DFT results

compound & case & functional & TS distance between the C and Si atoms that become bonded [Å] & TS distance between the H and C atoms that become bonded [Å] & R(C-H) in the transition-state geometry, bond broken [Å] & lower bound on ν$_{imag}$ at the transition state [cm^-1] \\
\hline
4H-SiC(11$\bar{2}$0) with all other sites capped by H & reaction C3H8(g) → CH(CH3)2* + H* (dissociative adsorption; CH(CH3)2 goes to the Si atom and H to the C atom) at two bonded surface atoms (bare Si and bare C), 1.07 nm² supercell & r2SCAN+rVV10 & 2.30 & 1.59 & 1.36 & 1368 \\